Simulation summary

wurtzite gallium mononitride, Be_Ga-Be_Ga associate, charge -1, spin 1/2, about Cs symmetry, nucleus: Ga with 4 N at 1.93 to 1.96 Å, 1.94 Å from the atom with the most spin, mean of 2 alike; HSE06 (remark: the isotropic part lacks core polarization); principal ⁶⁹Ga hyperfine value (smallest in size) -105 MHz; principal ⁶⁹Ga hyperfine value (middle in size) -109 MHz; principal ⁶⁹Ga hyperfine value (largest in size) -110 MHz